Calculated properties

We ran r2SCAN+rVV10 on the band of the twist of CH2 bonded to two Ir (one mode per cell) at the reacting site after the step Me* → CH2* + H* (earlier: Me is adsorbed alone) on Ir(111) with no preadsorbed species (slab model with a cell area of 1.0 nm²) (remark: not checked against measurements; other bonds also changed, which the equation doesn't show; the product may have lower forms) and found that its out-of-plane IR intensity per cell is 0.0 km/mol. We ran DFT-r2SCAN on the substitutional Ti-S pair (both on Ru sites) in elemental ruthenium (Ru) [P6_3/mmc, hexagonal] (2.60 Å pair in a 96-site cell, parent sites 2.71 Å apart, 2 host atoms common to both first shells) (remark: this method missed its lab check on indium's pairs in Cu and Ag) and found that its binding energy (positive for attraction) is 0.199 eV. When initially clean diamond(100)-(2×1) with symmetric dimers after adsorption of 15.8 Cl atoms per nm² (in-plane supercell area: 1.01 nm2) is calculated with r2SCAN+rVV10 (remark: a rebuilt layer, which a real surface needn't reach; from a provisional projection; r2SCAN+rVV10's magnetism here may be an artefact), the ICOHP(Cl-C), mean for added Cl bonded to 1 C is -8.53 eV and the ⟨ICOBI⟩(Cl–C), added Cl, CN_C = 1 is 0.98. When an O atom (neighbours In at 2.11 Å (which has 6 O), In at 2.16 Å (6 O), Zn at 2.27 Å (5 O), In at 2.32 Å (6 O)) in amorphous oxide with a metal composition of In:Ga:Zn = 3:2:1 (quenched structure 3, no defects, broadening of 1 eV, energy axis shifted so the ZnO peak matches experiment) is calculated with LAK with a full core hole on r2SCAN geometries (remark: such values missed their lab check; a learned potential made the glass), the O K-edge onset energy (σ = 0.25 Mb) is 531.26 eV, the O K-edge XAS centroid (528–548 eV) is 537.93 eV, the position of the 1st of 2 absorption peaks at the O K edge is 532.8 eV and the hν at the 2nd of 2 O K-edge absorption maxima is 538.7 eV. When a gain peak (mostly the symmetric B-H stretch of BH2 bonded to Ge) in the infrared difference spectrum (after less before, reacting groups only, field normal to the surface, 20 cm-1 line width) of the step BH3(g) → BH2* + H* (at two bonded surface atoms (bare Ge and bare Ge)) on H-terminated Si(110) (apart from the reaction site) (slab model with a cell area of 1.3 nm²) is calculated with r2SCAN+rVV10 (remark: not checked against measurements; the product may have lower forms), the per-cell gain in infrared absorption intensity, given as that of one equally tall line is 33 km/mol. We ran transition-state theory with Eckart tunneling on ωB97M-V//ωB97X-D3(BJ) on the protonolysis reaction HfI4(g) + CH3CH2OH(g) → Hf(CH3CH2O)I3(g) + HI(g) (remark: this method missed its lab check on rates) and found that its log10 of the per-collision reaction probability at 100 °C in the high-pressure limit is -4.3, its log10 of the per-collision reaction probability at 200 °C in the high-pressure limit is -4.5, its log10 of the per-collision reaction probability at 300 °C in the high-pressure limit is -4.5 and its log10 of the per-collision reaction probability at 400 °C in the high-pressure limit is -4.5. When a C atom (bonded to 2 H, N and C; one of 4 alike) of intact adsorbed Hf(NEtMe)4 on dried amorphous SiO2, with strained, exposed Si and 1.4 free OH per nm² (coverage 0.69 per nm²) is calculated with PBEsol ΔSCF on r2SCAN+rVV10 geometries (remark: not checked against measurements; one small patch, and a learned potential made the glass; the surface is metastable, as it has a lower form; at best metastable, as a reacted form is lower), the EB(C 1s) − EB(C 1s of C bonded to 2 H, N and C in gas-phase Hf(NEtMe)4) is 0.16 eV. We ran HSE06 on r2SCAN+rVV10 geometries on Mg/Ta co-doped tetragonal Hf0.5Zr0.5O2 (P42/nmc) with 3.12% Mg and 6.25% Ta on the cation sites (zero external stress, random alloy modelled by one Zr15Hf14Ta2MgO64 SQS) (remark: the same calculation in r2SCAN+rVV10 missed its lab check; the tetragonal cell is distorted, and is tetragonal only on average) and found that its ΔE relative to the polar Pca2_1 phase is 44.8 meV per formula unit. When H3PO4 cleavage of the Si-O bond in Si(CF3)(OH)2-OSiH3, a cluster model of a low-k film or silane monolayer, in aqueous solution (with 3 extra explicit water molecules and 1 M etchant, via an associative route) is calculated with ωB97M-V/SMD//B3LYP-D4 (remark: this method missed its lab check), the E_elec(RC) rel. to isolated reactants is -57.4 kJ mol⁻¹, the electronic energy of TS1 (Si–O bond formation) relative to the isolated reactants is -47.5 kJ mol⁻¹, the electronic energy change from the separated reactants to the first intermediate (adduct) is -57.5 kJ mol⁻¹, the Eel(TS2, H transfer) − Eel(separated reactants) is -38.8 kJ mol⁻¹, the Eel(INT2, adduct) − Eel(separated reactants) is -42.4 kJ mol⁻¹ and the ΔE(TS3, Si–O cleavage) relative to isolated reactants is -31.7 kJ mol⁻¹. We ran PBEsol on HSE06 geometries on Ga on Ge's site next to Si on Ge's site in rutile GeO2 [P42/mnm] (charge 0, spin 1/2, about Cs symmetry, nucleus: Ga with 6 O at 1.89 to 2.08 Å, part of the defect, 2.08 Å from the atom with the most spin) and found that its nuclear quadrupole coupling constant (NQCC) of gallium-69 is 11.9 MHz and its local spin population from Voronoi analysis is -0.004 electrons. When zinc-blende-type BeO alloyed with Zn at a cation fraction of 4.17% (zero external stress, random alloy modelled by one Be46Zn2O48 SQS) is calculated with DFT (LDA) (remark: not checked against measurements), the unit-cell parameter a is 3.792 Å. When a Mg-for-Sn substitution (MgSn) in tetragonal rutile tin(IV) oxide (spin-polarized, total moment 3 μB at charge state +1 and 2 μB at charge state 0) is calculated with HISS (remark: the same atoms are lower as another defect; the spin is unsure; such values missed their lab check), the vertical emission energy for radiative electron capture at charge state +1 is 1.58 eV and the Franck-Condon photoionization energy for hole release from charge +1 is 2.47 eV. When the third transition state in the aqueous cleavage of the Si-H bond of Si(SiH3)2(OH)-H (a cluster model of silicon) by OH⁻ (3 further explicit waters, etchant at 1 mol/L, associative path; at this point: H transfer) is calculated with B3LYP-D4/C-PCM, the d(Si–H) for the bond to the leaving group is 3.419 Å and the imag. freq. (abs. value) is 1006 1/cm. When a defect pair of a Na-for-Mg substitution and a Na-for-Mg substitution (NaMg–NaMg) in magnesium monoxide (MgO) [Fm-3m, cubic] (global-minimum configuration found for each charge state) is calculated with HSEsol (remark: the supercell may bias an open shell's anisotropy; not checked against measurements), the algebraically smallest eigenvalue of Pij, the elastic dipole tensor, in the 0 charge state (positive if the crystal expands) is 6.0 eV, the middle principal value of the elastic dipole tensor Pij at q = 0 (positive = expands the crystal) is 13.2 eV and the highest principal component of the elastic dipole tensor, P_max (charge state 0, positive for expansion of the host) is 16.4 eV. When a defect pair of a Si-for-Al substitution and a Ti-for-Al substitution (SiAl–TiAl) in wurtzite aluminium nitride [P6_3mc, hexagonal] (charge +1, spin 1/2, about C1 symmetry, nucleus: Ti with 4 N at 1.95 to 2.06 Å, part of the defect and with the most spin) is calculated with DFT-HSE06 (remark: transition-metal guests' couplings missed their lab check; much of the isotropic part may be the PAW potential's error; the orbital term is left out, and may be large), the principal value of A(⁴⁷Ti) with the smallest magnitude is 18.5 MHz, the intermediate-magnitude principal value of the ⁴⁷Ti hyperfine tensor is 22.1 MHz, the ⁴⁷Ti hyperfine matrix eigenvalue with the largest absolute value is 68.0 MHz and the core-polarization contribution to the ⁴⁷Ti isotropic hyperfine coupling is 55.5 MHz. We ran DFT-HSE06 on As on Si's site next to Cl on C's site in 4H-SiC [P63mc] (on the hexagonal site of C and the hexagonal site of Si, net spin 0 μB at charge +2 and 1 μB at charge +1, in a metastable form at charge +2) (remark: depends on the cell's size; such energies were too low in their lab check) and found that its vertical emission energy for radiative electron capture at charge state +2 is 0.61 eV, its vertical photoionization energy for electron emission from charge state +1 is 1.55 eV, its vertical emission energy for radiative capture of a hole by the defect in charge state +1 is 1.59 eV and its Franck-Condon photoionization energy for hole release from charge +2 is 2.53 eV. We ran binary-encounter-Bethe (BEB) theory on G0W0 levels//ωB97X-D3(BJ) on gaseous ZnEtI (name: ethyliodozinc) (remark: not checked against measurements) and found that its total electron ionization cross section at 70 eV is 14.5 Å², its total electron ionization cross section at 100 eV is 13.9 Å², its total electron ionization cross section at 200 eV is 11.0 Å², its total electron ionization cross section at 500 eV is 6.61 Å² and its total electron ionization cross section at 1000 eV is 4.11 Å². When an Ir-for-Zr substitution (IrZr) in m-zirconium oxide (charge -2, spin 1/2, about C1 symmetry, nucleus: Zr with 7 O at 2.06 to 2.29 Å and 1 Ir at 2.83 Å, 2.83 Å from the atom with the most spin) is calculated with PBEsol on HSE06 geometries (remark: hardly checked against measurements for such a metal; this charge is never the stable one; the isotropic part is numerically unsure by about 3 MHz; the isotropic part lacks core polarization), the ⁹¹Zr Fermi contact term A_iso is 2.24 MHz. We ran harmonic transition-state theory on optB88-vdW//rev-vdW-DF2 on the elementary step CC(O)CC(CF2)O* → CCCC(CF2)O* + O* on the Al/Cu-terminated η2-CuAl(001) surface, with cell axes ordered b < c < a (remark: the same calculation in rev-vdW-DF2 missed its lab check on barriers; the surface itself rearranges) and found that its lg(k_fwd/s⁻¹) at 200 °C is 3.5, its lg(k_fwd/s⁻¹) at 300 °C is 5.2, its lg(k_fwd/s⁻¹) at 400 °C is 6.5 and its log10 kb (s⁻¹ per site, unit coverages) at 300 °C is -3.6. When a defect pair of an Al-for-Si substitution and an O-for-N substitution (AlSi–ON) in beta-trisilicon tetranitride (nitrogen site having 3 silicon neighbours, mean distance 1.73 Å, excess of spin-up over spin-down worth 1 μB at charge -1 and 0 μB at charge -2) is calculated with HISS (remark: one charge is never the lowest (negative U); the pair isn't bound at some charges; this method missed its lab check), the ε(-1/-2) − Ev is 4.85 eV and the Ec − ε(-1/-2) is 1.77 eV. We ran DFT-HSE06 on a defect pair of a N-for-O substitution and a Si-for-La substitution (NO–SiLa) in hexagonal lanthanum(III) oxide (charge -1, spin 1/2, on the O site with 4 La at a mean 2.39 Å, about C1 symmetry, nucleus: Si with 3 O at 1.67 to 1.71 Å, 1 N at 1.70 Å and 1 La at 3.16 Å, part of the defect, 3.92 Å from the atom with the most spin) (remark: this charge is never the stable one; the cell is far too small for this state) and found that its local spin population from Voronoi analysis is 0.004 electrons, its PAW-sphere s spin population of the atom is 0.002 electrons, its p contribution to the site's PAW-sphere spin magnetisation is 0.001 electrons and its d-orbital spin population in the atom's PAW sphere is 0.001 electrons. When a defect pair of an As-for-N substitution and a Mn-for-Ga substitution (AsN–MnGa) in wurtzite gallium mononitride [P6_3mc, hexagonal] (charge +2, spin 1, about C3v symmetry, nucleus: As with 1 Mn at 2.23 Å and 3 Ga at 2.32 Å, part of the defect, 2.23 Å from the atom with the most spin) is calculated with r2SCAN on HSE06 geometries, the ⁷⁵As nuclear quadrupole coupling constant is 128 MHz and the local spin population from Voronoi analysis is -0.076 electrons. When an added F atom (bonded to 1 Hf at 1.99 Å; 1.1 Å into the amorphous InGa3Zn2O8 from the interface) at an O vacancy with added F (charge +1; 1.1 Å into the amorphous InGa3Zn2O8 from the interface) in a stack of amorphous HfO2 on amorphous InGa3Zn2O8 is calculated with DFT-HSE06 (remark: one small model of the interface; includes a wider rearrangement of the stack), the IAO-derived net atomic charge q(F) in the ground state is -0.50 e. When Pt diffusion by exchange with a vacancy in tungsten monocarbide (WC) [P-6m2, hexagonal] (substituting for C, as a complex with a vacant C site) is calculated with DFT-r2SCAN, the Bader charge on Pt in the most stable configuration is -0.87 e, the local magnetic moment on Pt in the most stable configuration is 0 Bohr magnetons, the relaxation volume Ω_rel of the lowest-energy state is 13.2 Å^3, the shortest Pt-W distance in the lowest-energy state is 2.40 Å and the shortest Pt-C distance in the lowest-energy state is 2.45 Å.